DFT results

## monoclinic Ca4As7P [Cm]
MACE-MPA-0 (machine-learned potential) results
aggregate shear-wave velocity VS: 2.417 km s⁻¹
elastic Debye temperature θD: 283.2 K

## monoclinic Hg2Mg3ZnSSe5 [Cm]
PET-OMAD-S (machine-learned potential) results
aggregate shear-wave velocity VS: 1.675 km s⁻¹
elastic Debye temperature θD: 190.4 K

## orthorhombic Sr3PtAl2InSn2 [Amm2]
MACE-MPA-0 (machine-learned potential) results
aggregate shear-wave velocity VS: 2.035 km s⁻¹
elastic Debye temperature θD: 226.1 K

## Rh3CoRu3Ti [Pmm2]
PET-OMat-S (machine-learned potential) results
aggregate shear-wave velocity VS: 3.183 km s⁻¹
elastic Debye temperature θD: 441.9 K